DFT results

We ran Stillinger-Weber (force field) on Cd₄Hg₂SSe₅ in P3m1, No. 156 and found that its elastic modulus C44 is 25.12 GPa, its Poisson's ratio (Voigt–Reuss–Hill average) is 0.284, its longitudinal sound velocity vl (polycrystalline) is 3.771 km s⁻¹, its transverse sound velocity vt of the polycrystalline aggregate is 2.071 km s⁻¹ and its Debye temperature from elastic wave velocities is 228.3 K.
We ran PET-MAD-S 1.6+D3(BJ) (machine-learned potential) on ordered In₀.₂₅Ga₀.₇₅S in P3m1, No. 156 and found that its elastic modulus C44 is 11.12 GPa and its Poisson's ratio (Voigt–Reuss–Hill average) is 0.259.
We ran PET-OMat-S (machine-learned potential) on ilmenite-type MgSnO3 in R-3 and found that its elastic modulus C44 is 65.06 GPa, its Poisson's ratio (Voigt–Reuss–Hill average) is 0.276, its longitudinal sound velocity vl (polycrystalline) is 6.613 km s⁻¹, its transverse sound velocity vt of the polycrystalline aggregate is 3.677 km s⁻¹ and its Debye temperature from elastic wave velocities is 536.5 K.
When ordered ZnSe₀.₄Te₀.₆ in I-4m2, No. 119 is calculated with Stillinger-Weber (force field), the elastic modulus C44 is 33.50 GPa, the Poisson's ratio (Voigt–Reuss–Hill average) is 0.318, the longitudinal sound velocity vl (polycrystalline) is 4.445 km s⁻¹, the transverse sound velocity vt of the polycrystalline aggregate is 2.295 km s⁻¹ and the Debye temperature from elastic wave velocities is 257.8 K.
We ran PET-OMat-S (machine-learned potential) on Ta3Nb5C8 in P3m1 and found that its elastic modulus C44 is 49.59 GPa, its Poisson's ratio (Voigt–Reuss–Hill average) is 0.342, its longitudinal sound velocity vl (polycrystalline) is 6.375 km s⁻¹, its transverse sound velocity vt of the polycrystalline aggregate is 3.128 km s⁻¹ and its Debye temperature from elastic wave velocities is 460.7 K.
When Cu₃Co₃Ni₄ in P4mm, No. 99 is calculated with MACE-MPA-0 (machine-learned potential), the elastic modulus C44 is 116.9 GPa.
When fcc Cu is calculated with PBEsol, the elastic modulus C44 is 91.83 GPa. In experiments on Cu (Fm-3m), the C44 is 75.4 GPa (single crystal, 298 K, adiabatic).
When MgZn₂S₃ in P3m1, No. 156 is calculated with MACE-MPA-0 (machine-learned potential), the elastic modulus C44 is 20.72 GPa.
We ran PBE+D3(BJ) on Cd₂PCl in R3m, No. 160 and found that its elastic modulus C44 is 4.58 GPa.
When Bi₂AlFeO₆ in R3, No. 146 is calculated with MACE-MPA-0 (machine-learned potential) (remark: not the ground state), the elastic modulus C44 is 41.17 GPa, the Poisson's ratio (Voigt–Reuss–Hill average) is 0.299, the longitudinal sound velocity vl (polycrystalline) is 4.592 km s⁻¹, the transverse sound velocity vt of the polycrystalline aggregate is 2.456 km s⁻¹ and the Debye temperature from elastic wave velocities is 353.3 K.
When Cd₆S₅Te in P3m1, No. 156 is calculated with PET-OMat-S (machine-learned potential), the elastic modulus C44 is 14.38 GPa.
We ran EAM (force field) on AuNi₆Al in P4/mmm, No. 123 and found that its elastic modulus C44 is 67.82 GPa, its Poisson's ratio (Voigt–Reuss–Hill average) is 0.337, its longitudinal sound velocity vl (polycrystalline) is 4.371 km s⁻¹, its transverse sound velocity vt of the polycrystalline aggregate is 2.169 km s⁻¹ and its Debye temperature from elastic wave velocities is 314.2 K.
When SnSi₅ in P3m1, No. 156 (on the lattice of GeSi5) is calculated with PET-OMat-S (machine-learned potential), the elastic modulus C44 is 40.81 GPa, the Poisson's ratio (Voigt–Reuss–Hill average) is 0.301, the longitudinal sound velocity vl (polycrystalline) is 6.941 km s⁻¹, the transverse sound velocity vt of the polycrystalline aggregate is 3.704 km s⁻¹ and the Debye temperature from elastic wave velocities is 447.3 K.
When Zn2AsBr in P3m1 is calculated with LDA, the elastic modulus C44 is 7.06 GPa, the Poisson's ratio (Voigt–Reuss–Hill average) is 0.368, the longitudinal sound velocity vl (polycrystalline) is 3.416 km s⁻¹, the transverse sound velocity vt of the polycrystalline aggregate is 1.562 km s⁻¹ and the Debye temperature from elastic wave velocities is 181.7 K.
We ran PET-OMat-S (machine-learned potential) on Nb₂MnFe in P4/mmm, No. 123 and found that its elastic modulus C44 is 59.89 GPa, its Poisson's ratio (Voigt–Reuss–Hill average) is 0.337, its longitudinal sound velocity vl (polycrystalline) is 5.729 km s⁻¹, its transverse sound velocity vt of the polycrystalline aggregate is 2.841 km s⁻¹ and its Debye temperature from elastic wave velocities is 389.3 K.
We ran PET-OMat-S (machine-learned potential) on tetragonal HfO₂ and found that its elastic modulus C44 is 12.76 GPa and its Poisson's ratio (Voigt–Reuss–Hill average) is 0.359. Experimentally, HfO2 (phase not stated) has a Poisson's ratio of 0.2.
When La2PbTiO6 in R-3 is calculated with SevenNet-0 (machine-learned potential), the elastic modulus C44 is 26.82 GPa, the Poisson's ratio (Voigt–Reuss–Hill average) is 0.335, the longitudinal sound velocity vl (polycrystalline) is 4.632 km s⁻¹, the transverse sound velocity vt of the polycrystalline aggregate is 2.309 km s⁻¹ and the Debye temperature from elastic wave velocities is 310.1 K.
We ran LAK on fcc Pd and found that its elastic modulus C44 is 45.76 GPa. As measured, Pd (Fm-3m) has a C44 of 71.73 GPa (cubic, single crystal, 300 K).
We ran PET-OMat-S (machine-learned potential) on Hf₃Zr₂CN₄ in R3m, No. 160 and found that its elastic modulus C44 is 164.8 GPa, its Poisson's ratio (Voigt–Reuss–Hill average) is 0.251, its longitudinal sound velocity vl (polycrystalline) is 6.329 km s⁻¹, its transverse sound velocity vt of the polycrystalline aggregate is 3.650 km s⁻¹ and its Debye temperature from elastic wave velocities is 526.4 K.
When rock-salt TiN in Fm-3m, No. 225 is calculated with r2SCAN, the elastic modulus C44 is 176.6 GPa, the Poisson's ratio (Voigt–Reuss–Hill average) is 0.226, the longitudinal sound velocity vl (polycrystalline) is 10.21 km s⁻¹, the transverse sound velocity vt of the polycrystalline aggregate is 6.075 km s⁻¹ and the Debye temperature from elastic wave velocities is 944.7 K. As measured, TiN (Fm-3m) has a C44 of 163 GPa (cubic), a Poisson's ratio of 0.25, a longitudinal speed of sound of 9.4 km/s (Brillouin scattering), a transverse speed of sound of 5.72 km/s (Brillouin scattering) and a Debye temperature of 650 K.
We ran rigid-ion Morse (force field) on ordered Mg₀.₅Zn₀.₅GeO₃ in R3, No. 146 and found that its elastic modulus C44 is 59.99 GPa, its Poisson's ratio (Voigt–Reuss–Hill average) is 0.295, its longitudinal sound velocity vl (polycrystalline) is 7.433 km s⁻¹, its transverse sound velocity vt of the polycrystalline aggregate is 4.005 km s⁻¹ and its Debye temperature from elastic wave velocities is 621.4 K.
When TaMoC₂ in P4/mmm, No. 123 (on the lattice of TaNbC2) is calculated with PET-OMat-S (machine-learned potential), the elastic modulus C44 is 122.1 GPa, the Poisson's ratio (Voigt–Reuss–Hill average) is 0.261, the longitudinal sound velocity vl (polycrystalline) is 6.428 km s⁻¹, the transverse sound velocity vt of the polycrystalline aggregate is 3.655 km s⁻¹ and the Debye temperature from elastic wave velocities is 538.7 K.
We ran MACE-MPA-0 (machine-learned potential) on Zr4CoAg in I422 and found that its elastic modulus C44 is 21.29 GPa.
We ran PET-OMat-S+D3(BJ) (machine-learned potential) on HfSSe in P3m1, No. 156 and found that its elastic modulus C44 is 14.92 GPa.
When PtNi3Cu2Al4 in P3m1 is calculated with EAM (force field), the elastic modulus C44 is 22.06 GPa.
We ran PET-OMat-S (machine-learned potential) on MnCuTe₂ in P4/mmm, No. 123 and found that its elastic modulus C44 is 9.41 GPa, its Poisson's ratio (Voigt–Reuss–Hill average) is 0.340, its longitudinal sound velocity vl (polycrystalline) is 3.406 km s⁻¹, its transverse sound velocity vt of the polycrystalline aggregate is 1.678 km s⁻¹ and its Debye temperature from elastic wave velocities is 199.8 K.
We ran MACE-MPA-0 (machine-learned potential) on InB₂PAs₂ in P3m1, No. 156 and found that its elastic modulus C44 is 23.46 GPa, its Poisson's ratio (Voigt–Reuss–Hill average) is 0.341, its empirical-model Hv is 4.365 GPa, its longitudinal sound velocity vl (polycrystalline) is 4.845 km s⁻¹, its transverse sound velocity vt of the polycrystalline aggregate is 2.380 km s⁻¹ and its Debye temperature from elastic wave velocities is 308.2 K.
When Mo₄MnFeB₄ in P4/m, No. 83 is calculated with SevenNet-0 (machine-learned potential), the elastic modulus C44 is 106.6 GPa.
When In₂AlAs₃ in P3m1, No. 156 is calculated with SevenNet-0 (machine-learned potential), the elastic modulus C44 is 18.09 GPa, the Poisson's ratio (Voigt–Reuss–Hill average) is 0.314, the empirical-model Hv is 3.173 GPa, the longitudinal sound velocity vl (polycrystalline) is 4.006 km s⁻¹, the transverse sound velocity vt of the polycrystalline aggregate is 2.084 km s⁻¹ and the Debye temperature from elastic wave velocities is 229.9 K.
We ran PET-MAD-S 1.6 (machine-learned potential) on Ta₃V₃GaGe in R3, No. 146 and found that its elastic modulus C44 is 74.57 GPa, its Poisson's ratio (Voigt–Reuss–Hill average) is 0.317, its longitudinal sound velocity vl (polycrystalline) is 4.741 km s⁻¹, its transverse sound velocity vt of the polycrystalline aggregate is 2.455 km s⁻¹ and its Debye temperature from elastic wave velocities is 329.6 K.
We ran PET-OMAD-S (machine-learned potential) on Ga13Ge2 in R-3m and found that its elastic modulus C44 is 17.23 GPa, its Poisson's ratio (Voigt–Reuss–Hill average) is 0.313, its longitudinal sound velocity vl (polycrystalline) is 3.666 km s⁻¹, its transverse sound velocity vt of the polycrystalline aggregate is 1.914 km s⁻¹ and its Debye temperature from elastic wave velocities is 223.2 K.
When Zn2PCl in P3m1 is calculated with PET-OMAD-S+D3(BJ) (machine-learned potential), the elastic modulus C44 is 8.44 GPa.